First-principles data

| Formula | Symmetry | Case | Functional | Result |
|---|---|---|---|---|
| monoclinic zirconium iridium telluride Zr₃₂IrTe₃₁ | Cm | - | DFT (r2SCAN) | E_form -0.98 eV/atom |
| cubic As1 Ho1 O6 Ra2 | Fm3̄m | - | DFT (r2SCAN) | E_form -2.76 eV/atom |
| monoclinic calcium hafnium oxide Ca₂Hf₃O₈ | C2/m | zinc interstitial | r²SCAN, against HSE06's band edges | defect donor level below the conduction band edge 1.61 eV; acceptor ionisation energy (EA − EV) 5.19 eV; depth of the defect's deepest level from the nearer band edge 1.61 eV |
| orthorhombic O8 P2 Pb1 V1 | P2₁2₁2₁ | - | r²SCAN+U | shear modulus of elasticity 46 GPa; E 115 GPa |